At the DFT (r2SCAN) level, SrAl3Si [I4mm] shows an interband ε2 (3 eV) of 22 and an interband ε2 (5 eV) of 5.0.